DFT results

Q: What does r²SCAN+rVV10 with HSE06 band edges give for the In(110) [I4/mmm]/Ag₂O(100) [Pn3̄m] interface (remark: this method failed a lab check: a barrier's change between two metals on one substrate)?
A: The electron barrier is 0.00610 eV and the hole barrier is 1.02 eV.

Q: What does r²SCAN+rVV10 give for HfO₂(101) [P4₂/nmc] grown on ZrO₂(111) [Fm3̄m]?
A: The work of separation is 2.88 J/m², the shortest distance across is 2.07 Å and the interface dipole is 0.126 eV.